First-principles data

According to HSE06, the (11-20) face of Al₂NP (R3m, no. 160) (thickness t = 6.9 Å) has a theoretical band gap of 2.23 eV.